Relaxed structures from a DFT study of Ge on Ga's site at the Ga core of the 90° Shockley partial in GaAs (F-43m)

They can include metastable forms and reference structures, such as a clean host or a free molecule. Learned potentials proposed many of the starting structures, and made any amorphous part.

The defect in the dipole's cell (As288Ga287Ge, charge +1), relaxed in r2SCAN:
576
Lattice="19.6274 -19.6999 0.0151 21.968 19.6999 -0.0305 0 0 16.0337" pbc="T T T"
Ga 22.717 -15.992 0.012
As 15.679 -13.53 0.011
As 22.62 -13.537 0.007
Ga 18 -12.708 0.012
As 10.982 -10.253 0.023
As 17.969 -10.248 0.009
Ga 20.289 -9.433 0.007
As 20.325 -6.974 0.008
As 27.202 -6.99 0
Ga 22.642 -6.152 0.003
Ga 29.505 -6.202 0.019
Ga 8.599 -6.121 0.02
Ga 15.707 -6.142 0.001
As 8.507 -3.658 0.02
As 15.835 -3.685 -0.003
As 22.765 -3.692 0.002
As 29.563 -3.745 0.013
Ga 3.808 -2.867 0.015
Ga 18.196 -2.868 0.002
Ga 25.085 -2.863 -0.006
As 18.538 -0.424 0.004
Ga 1.106 0.418 0.017
As 35.445 2.827 0.004
As 21.145 2.871 -0.003
As 14.37 2.995 0
Ga 23.476 3.709 -0.006
Ga 37.756 3.713 -0.012
Ga 16.653 3.753 0.001
As 30.602 6.105 0.031
As 16.713 6.186 0.006
As 23.584 6.164 -0.002
Ga 19.008 6.992 -0.002
Ga 25.914 6.977 0.002
Ga 32.939 6.958 0
As 12.133 9.407 -0.014
As 19.024 9.437 0.003
As 25.949 9.438 -0.001
Ga 14.43 10.202 0.026
Ga 21.322 10.264 -0.006
Ga 28.275 10.26 0.011
As 21.281 12.719 -0.01
As 28.249 12.727 -0.005
Ga 16.688 13.462 -0.009
Ga 23.584 13.543 -0.012
As 23.473 15.999 -0.023
Ga 18.848 16.798 -0.02
As 3.454 -0.414 0.072
Ga 7.882 0.423 0.061
Ga 30.587 3.619 0.086
As 14.404 12.641 0.068
Ga 31.873 -3.017 0.216
Ga 13.908 0.613 0.269
As 32.43 -0.627 0.725
Ga 11.666 0.621 1.294
As 34.724 -0.618 1.742
As 12.242 -3.564 1.85
Ga 12.178 -6.052 1.942
As 28.791 -0.476 1.949
Ga 24.329 0.427 1.934
As 10.973 2.929 1.897
Ga 8.702 7.008 1.943
As 16.981 -16.815 2.011
Ga 19.285 -15.983 2.016
As 19.169 -13.531 2.013
As 26.043 -13.502 1.989
Ga 14.472 -12.743 2.017
Ga 21.473 -12.712 2.011
As 14.467 -10.26 2.011
As 21.439 -10.258 2.008
As 28.307 -10.262 1.986
Ga 30.616 -9.511 2.001
Ga 9.817 -9.391 2.03
Ga 16.802 -9.432 2.015
Ga 23.74 -9.431 2.008
As 30.606 -7.084 2.007
As 16.841 -6.963 2.021
As 23.769 -6.98 2.006
As 9.83 -6.898 2.019
Ga 19.179 -6.152 2.013
Ga 26.074 -6.175 2.001
As 5.025 -3.67 2.026
As 19.307 -3.691 2.019
As 26.167 -3.718 1.999
Ga 35.106 -3.037 2.008
Ga 21.645 -2.858 2.003
Ga 28.47 -2.933 2.013
Ga 14.689 -2.809 1.98
As 21.973 -0.41 1.987
Ga 17.506 0.413 2.034
Ga 39.273 0.432 1.969
As 4.232 2.872 1.999
As 17.721 2.869 2.006
As 24.638 2.873 1.988
Ga 34.155 3.574 2.009
Ga 20.025 3.7 2.004
Ga 27.011 3.67 1.998
Ga 6.479 3.762 1.972
Ga 13.216 3.825 1.972
As 27.089 6.139 2.001
As 34.102 6.075 1.996
As 13.273 6.24 2.002
As 20.13 6.155 2.003
Ga 29.437 6.944 2.041
Ga 15.579 6.985 2.011
Ga 22.438 6.988 2.003
As 15.583 9.419 2.026
As 22.473 9.446 2.001
As 29.464 9.432 2.015
Ga 17.873 10.24 2.008
Ga 24.788 10.271 2.001
As 17.832 12.687 2.007
As 24.761 12.732 1.995
Ga 20.117 13.523 1.996
Ga 27.079 13.568 2.002
As 20.005 15.977 1.983
Ga 22.284 16.816 1.98
As 21.961 19.273 1.982
Ga 32.891 -6.305 2.115
Ga 7.344 -2.796 2.068
As 15.215 -0.401 2.066
Ga 4.647 0.426 2.063
As 31.709 2.772 2.138
As 32.855 -3.874 2.24
As 7.036 -0.341 2.204
Ga 31.034 0.397 2.455
As 11.751 -0.364 3.621
Ga 11.185 -2.753 3.91
As 38.078 -0.429 3.913
Ga 27.646 0.405 3.904
Ga 35.693 0.416 3.879
Ga 9.854 3.806 3.926
As 9.848 6.234 3.939
As 20.437 -16.823 4.018
Ga 22.725 -15.992 4.022
As 15.676 -13.54 4.016
As 22.617 -13.543 4.014
Ga 17.999 -12.716 4.015
Ga 24.906 -12.718 4.009
As 10.982 -10.261 4.027
As 17.971 -10.257 4.014
As 24.865 -10.274 4.008
Ga 27.16 -9.48 3.995
Ga 13.304 -9.385 4.005
Ga 20.29 -9.439 4.012
As 20.328 -6.982 4.012
As 27.159 -7.047 4.004
As 13.323 -6.894 3.984
Ga 29.468 -6.336 4.011
Ga 22.641 -6.154 4.009
Ga 15.681 -6.108 4.022
Ga 8.671 -6.005 4.029
As 29.461 -3.921 4.001
As 36.237 -3.769 4.032
As 22.761 -3.698 4.005
As 15.778 -3.642 4.032
As 8.698 -3.496 4.032
Ga 3.783 -2.879 4.019
Ga 25.075 -2.876 3.999
Ga 18.162 -2.848 4.019
As 3.445 -0.423 4.015
As 25.347 -0.423 3.975
Ga 1.126 0.423 3.993
Ga 14.05 0.398 4.046
Ga 20.873 0.422 4.025
As 28.15 2.828 4.025
As 14.287 2.87 3.956
As 21.156 2.872 4.005
As 35.416 2.858 3.996
As 7.573 2.999 3.99
Ga 16.584 3.685 4.002
Ga 23.489 3.704 3.997
Ga 37.754 3.702 3.979
As 16.683 6.139 4.012
As 23.597 6.165 4.001
Ga 32.941 6.945 4.009
Ga 12.138 7.018 4.004
Ga 18.984 6.962 4.006
Ga 25.927 6.988 4.002
As 12.13 9.444 4.009
As 19.012 9.413 4.007
As 25.97 9.458 4.001
Ga 14.44 10.194 4.038
Ga 21.31 10.25 4.005
Ga 28.301 10.299 4.01
As 21.272 12.706 4
As 28.306 12.784 4
Ga 16.689 13.481 4.019
Ga 23.573 13.531 3.997
As 23.455 15.986 3.986
Ga 18.851 16.818 3.98
As 18.522 -0.405 4.08
Ga 30.57 3.612 4.133
As 30.597 6.098 4.074
As 14.423 12.622 4.079
Ga 31.669 -3.045 4.244
Ga 8.068 0.612 4.293
As 31.154 -0.641 4.772
Ga 10.309 0.604 5.318
As 28.851 -0.624 5.763
As 34.778 -0.481 5.926
Ga 39.251 0.421 5.928
As 10.944 2.924 5.9
As 16.959 -16.824 6.016
Ga 19.27 -15.995 6.02
As 19.16 -13.54 6.022
As 26.043 -13.502 6.025
Ga 14.507 -12.697 6.02
Ga 21.467 -12.721 6.02
As 21.431 -10.267 6.019
As 28.309 -10.259 6
As 14.483 -10.228 6.008
Ga 30.61 -9.483 6.029
Ga 9.817 -9.394 6.03
Ga 16.816 -9.421 6.016
Ga 23.732 -9.444 6.011
As 30.604 -7.055 6.038
As 16.854 -6.961 6.012
As 23.756 -6.995 6.014
As 9.828 -6.902 6.029
Ga 19.188 -6.151 6.015
Ga 26.061 -6.205 6.011
Ga 12.173 -6.051 6.008
As 26.128 -3.759 6.011
As 4.998 -3.702 6.014
As 19.316 -3.695 6.011
As 12.227 -3.563 6.003
Ga 28.427 -3.029 5.986
Ga 21.653 -2.863 6.011
Ga 35.079 -2.945 6.018
Ga 7.302 -2.814 6.013
As 21.985 -0.417 6.021
Ga 24.305 0.438 6
As 4.231 2.878 6.012
As 17.696 2.865 6.012
As 24.621 2.883 6.009
Ga 13.234 3.717 5.967
Ga 20.015 3.688 6.005
Ga 26.977 3.699 6.002
Ga 34.235 3.691 6.038
Ga 6.492 3.76 6.015
As 20.124 6.147 6.009
As 13.26 6.163 5.99
As 27.078 6.16 6.014
As 34.155 6.154 6.012
Ga 8.707 7.005 5.959
Ga 15.558 6.96 6.017
Ga 22.436 6.976 6.005
Ga 29.421 6.972 6.049
As 15.576 9.4 6.039
As 22.47 9.434 6.007
As 29.457 9.45 6.023
Ga 17.871 10.221 6.012
Ga 24.784 10.256 6.005
As 17.84 12.666 6.01
As 24.751 12.715 5.999
Ga 20.117 13.529 6.002
Ga 27.065 13.544 5.997
As 20.006 15.987 5.989
Ga 22.288 16.826 5.989
As 21.979 19.286 5.965
Ga 32.9 -6.292 6.092
Ga 14.638 -2.781 6.057
As 6.746 -0.404 6.093
Ga 4.467 0.416 6.053
Ga 17.321 0.422 6.074
As 32.868 -3.858 6.173
As 14.922 -0.331 6.2
As 31.909 2.824 6.152
Ga 32.551 0.442 6.46
As 10.2 -0.385 7.63
Ga 10.813 -2.773 7.909
As 25.507 -0.422 7.939
Ga 27.9 0.418 7.898
Ga 35.93 0.391 7.882
Ga 9.868 3.78 7.91
As 20.429 -16.825 8.027
Ga 22.718 -15.994 8.023
As 15.679 -13.529 8.027
As 22.622 -13.538 8.024
Ga 18 -12.708 8.028
Ga 24.904 -12.68 8.016
As 10.981 -10.25 8.038
As 17.969 -10.248 8.025
As 24.879 -10.237 8.018
Ga 13.312 -9.41 8.018
Ga 20.289 -9.432 8.023
Ga 27.182 -9.438 8.004
As 20.325 -6.974 8.023
As 27.202 -6.991 8.017
As 13.351 -6.933 7.995
Ga 22.642 -6.152 8.02
Ga 29.506 -6.203 8.036
Ga 8.595 -6.118 8.033
Ga 15.703 -6.138 8.019
As 36.228 -3.795 8.005
As 8.505 -3.66 8.031
As 15.829 -3.681 8.013
As 22.765 -3.692 8.018
As 29.563 -3.745 8.03
Ga 3.809 -2.867 8.03
Ga 18.191 -2.867 8.02
Ga 25.085 -2.864 8.01
As 18.525 -0.422 8.023
As 38.226 -0.437 7.965
Ga 1.105 0.417 8.04
Ga 20.85 0.423 8.004
As 35.445 2.827 8.02
As 7.63 2.88 7.992
As 21.142 2.871 8.013
As 28.187 2.857 7.983
As 14.359 2.999 8.006
Ga 23.474 3.708 8.011
Ga 37.756 3.713 8.004
Ga 16.645 3.75 8.017
As 30.603 6.106 8.048
As 9.842 6.21 7.957
As 16.712 6.184 8.022
As 23.583 6.163 8.015
Ga 12.14 6.983 7.989
Ga 19.007 6.991 8.015
Ga 25.913 6.976 8.019
Ga 32.939 6.959 8.017
As 12.135 9.412 8.003
As 19.024 9.437 8.02
As 25.948 9.437 8.016
Ga 14.432 10.205 8.042
Ga 21.321 10.264 8.011
Ga 28.273 10.259 8.027
As 21.281 12.719 8.007
As 28.247 12.725 8.01
Ga 16.689 13.463 8.008
Ga 23.583 13.543 8.004
As 23.473 15.998 7.995
Ga 18.849 16.799 7.996
As 3.451 -0.416 8.095
Ga 7.914 0.404 8.061
Ga 30.587 3.62 8.102
As 14.405 12.643 8.085
Ga 31.873 -3.018 8.233
Ga 13.894 0.619 8.297
As 32.431 -0.628 8.742
Ga 11.634 0.632 9.308
As 34.724 -0.618 9.758
As 12.236 -3.549 9.875
Ga 24.329 0.427 9.949
As 10.972 2.947 9.898
As 16.981 -16.815 10.028
Ga 19.284 -15.982 10.031
As 19.169 -13.531 10.029
As 26.045 -13.509 10.007
Ga 14.471 -12.743 10.033
Ga 21.473 -12.712 10.025
As 14.467 -10.259 10.026
As 21.439 -10.258 10.024
As 28.306 -10.259 10.005
Ga 30.616 -9.511 10.017
Ga 9.818 -9.391 10.047
Ga 16.802 -9.432 10.031
Ga 23.74 -9.432 10.023
As 30.606 -7.084 10.025
As 16.842 -6.964 10.036
As 23.77 -6.98 10.022
As 9.829 -6.896 10.033
Ga 19.179 -6.152 10.029
Ga 26.074 -6.175 10.018
Ga 12.176 -6.042 9.967
As 5.025 -3.67 10.042
As 19.308 -3.692 10.033
As 26.167 -3.718 10.015
Ga 35.106 -3.037 10.025
Ga 21.646 -2.858 10.019
Ga 28.471 -2.934 10.03
Ga 14.688 -2.814 10.001
As 28.792 -0.476 9.965
As 21.973 -0.41 10.001
Ga 39.27 0.432 9.987
As 4.234 2.872 10.015
As 17.719 2.868 10.021
As 24.639 2.873 10.004
Ga 34.155 3.575 10.025
Ga 20.024 3.699 10.021
Ga 27.011 3.67 10.014
Ga 6.484 3.751 9.962
Ga 13.217 3.832 9.979
As 27.09 6.14 10.017
As 34.101 6.075 10.012
As 13.274 6.245 10.015
As 20.129 6.154 10.02
Ga 8.701 7.012 9.955
Ga 15.58 6.987 10.025
Ga 22.437 6.987 10.02
As 15.583 9.421 10.042
As 22.473 9.445 10.018
As 29.464 9.432 10.031
Ga 17.873 10.241 10.025
Ga 24.788 10.271 10.018
As 17.832 12.687 10.024
As 24.761 12.732 10.012
Ga 20.117 13.523 10.013
Ga 27.079 13.567 10.017
As 20.005 15.976 10.001
Ga 22.284 16.816 9.997
As 21.956 19.272 10.001
Ga 32.891 -6.305 10.132
Ga 7.346 -2.804 10.076
As 15.199 -0.402 10.092
Ga 4.645 0.428 10.083
Ga 17.497 0.412 10.058
Ga 29.437 6.944 10.058
As 7.045 -0.344 10.211
As 31.709 2.772 10.155
As 32.855 -3.874 10.257
Ga 31.035 0.397 10.471
As 11.739 -0.356 11.678
Ga 11.163 -2.769 11.941
As 38.075 -0.43 11.93
Ga 27.647 0.405 11.92
Ga 35.691 0.415 11.896
Ga 9.857 3.821 11.908
As 20.437 -16.822 12.034
Ga 22.725 -15.988 12.035
As 15.676 -13.541 12.032
As 22.615 -13.54 12.03
Ga 17.998 -12.716 12.031
Ga 24.904 -12.717 12.021
As 10.982 -10.262 12.044
As 17.971 -10.258 12.03
As 24.864 -10.273 12.024
Ga 27.16 -9.478 12.013
Ga 13.305 -9.389 12.022
Ga 20.29 -9.44 12.028
As 20.329 -6.983 12.027
As 27.159 -7.046 12.022
As 13.327 -6.898 11.999
Ga 29.468 -6.336 12.028
Ga 22.642 -6.154 12.024
Ga 15.685 -6.113 12.039
Ga 8.671 -6.02 12.045
As 29.46 -3.921 12.018
As 36.237 -3.77 12.049
As 22.762 -3.698 12.02
As 15.785 -3.646 12.047
As 8.689 -3.507 12.048
Ga 3.783 -2.881 12.034
Ga 18.169 -2.851 12.036
Ga 25.076 -2.876 12.015
As 3.441 -0.425 12.031
As 25.348 -0.423 11.99
Ga 1.121 0.424 12.01
Ga 20.878 0.422 12.04
As 28.15 2.828 12.042
As 14.292 2.876 11.965
As 21.158 2.872 12.02
As 35.416 2.858 12.013
As 7.575 3.023 12.011
Ga 16.594 3.688 12.019
Ga 23.49 3.704 12.013
Ga 37.753 3.701 11.995
As 16.683 6.14 12.028
As 9.847 6.243 11.957
As 23.597 6.165 12.017
Ga 32.941 6.944 12.025
Ga 12.142 7.018 12.018
Ga 18.984 6.962 12.023
Ga 25.928 6.987 12.019
As 12.13 9.443 12.027
As 19.012 9.413 12.024
As 25.97 9.457 12.018
Ga 21.31 10.25 12.022
Ga 28.301 10.296 12.027
As 21.272 12.706 12.017
As 28.304 12.782 12.016
Ga 16.689 13.48 12.036
Ga 23.573 13.531 12.013
As 23.455 15.985 12.003
Ga 18.851 16.818 11.997
As 18.528 -0.408 12.095
Ga 14.063 0.414 12.082
Ga 30.57 3.611 12.15
As 30.597 6.098 12.09
Ga 14.44 10.193 12.055
As 14.423 12.621 12.096
Ga 31.669 -3.045 12.261
Ga 7.98 0.644 12.313
As 31.154 -0.641 12.788
Ge 10.28 0.63 13.363
As 28.851 -0.624 13.779
As 34.777 -0.481 13.944
Ga 39.248 0.421 13.944
As 10.934 2.945 13.906
As 16.958 -16.824 14.033
Ga 19.269 -15.994 14.037
As 19.159 -13.539 14.039
As 26.039 -13.494 14.041
Ga 14.508 -12.701 14.036
Ga 21.466 -12.72 14.037
As 21.43 -10.266 14.035
As 28.309 -10.259 14.018
As 14.485 -10.233 14.023
Ga 30.61 -9.484 14.047
Ga 9.818 -9.399 14.048
Ga 16.817 -9.424 14.033
Ga 23.731 -9.443 14.027
As 16.857 -6.965 14.028
As 23.755 -6.994 14.03
As 9.829 -6.906 14.048
Ga 19.191 -6.153 14.031
Ga 26.06 -6.204 14.028
Ga 12.177 -6.067 14.025
As 26.128 -3.758 14.028
As 4.997 -3.703 14.032
As 19.32 -3.697 14.027
As 12.24 -3.575 14.011
Ga 28.426 -3.028 14.003
Ga 21.656 -2.864 14.027
Ga 35.079 -2.945 14.035
Ga 7.306 -2.833 14.031
As 21.99 -0.417 14.036
Ga 24.309 0.438 14.015
As 4.228 2.883 14.028
As 17.702 2.865 14.029
As 24.622 2.883 14.026
Ga 13.267 3.702 13.99
Ga 20.02 3.689 14.022
Ga 26.978 3.699 14.019
Ga 6.484 3.773 14.044
As 20.126 6.148 14.026
As 13.25 6.151 14.008
As 27.078 6.16 14.031
As 34.155 6.154 14.028
Ga 8.705 7.006 13.98
Ga 15.555 6.952 14.035
Ga 22.437 6.977 14.022
As 22.47 9.435 14.024
As 29.457 9.449 14.04
Ga 17.868 10.217 14.029
Ga 24.785 10.256 14.022
As 17.838 12.663 14.027
As 24.752 12.716 14.016
Ga 20.116 13.527 14.019
Ga 27.067 13.541 14.015
As 20.005 15.985 14.006
Ga 22.287 16.825 14.006
As 21.975 19.285 13.98
As 30.604 -7.055 14.056
Ga 32.899 -6.293 14.11
Ga 14.655 -2.785 14.072
As 6.747 -0.415 14.12
Ga 4.46 0.423 14.062
Ga 17.339 0.421 14.091
Ga 34.235 3.691 14.055
Ga 29.421 6.971 14.066
As 15.572 9.394 14.056
As 32.867 -3.859 14.19
As 14.941 -0.335 14.218
As 31.909 2.824 14.169
Ga 32.551 0.442 14.477
As 10.179 -0.388 15.651
Ga 10.829 -2.809 15.908
Ga 27.9 0.418 15.915
Ga 35.93 0.391 15.899
As 20.429 -16.824 16.043
Ga 24.9 -12.674 16.037
As 24.877 -10.233 16.034
Ga 13.315 -9.418 16.033
Ga 27.182 -9.437 16.022
As 13.357 -6.944 16.009
As 36.228 -3.796 16.022
As 25.507 -0.421 15.957
As 38.226 -0.437 15.982
Ga 20.86 0.423 16.019
As 7.615 2.892 16.019
As 28.186 2.857 16
Ga 9.858 3.768 15.962
As 9.843 6.2 15.972
Ga 12.141 6.978 16.012
